First-principles data

1. Cd4SSeTe2 in No. 156, +0.75% (0001) biaxial strain: WC (remark: doubtful: the gap is so narrow that the bands may be crossed or inverted) calculated electronic band gap 0.08 eV
2. L12 Ag3Au: EAM (force field) mean atomic volume 16.8 Å³/atom
3. B1 zinc oxide, -1% (110) biaxial strain: GW (G₀W₀@PBE) calculated electronic band gap 1.89 eV; vs experimental value: unstrained ZnO (phase not stated): band gap = 3.2 eV (probably optical gap)
4. Cd3Zn3SSe5 in No. 156: PBEsol a-axis length 4.100 Å, c 20.34 Å, density ρ 5.385 g/cm^3, mean nearest-neighbour (NN) spacing 2.474 Å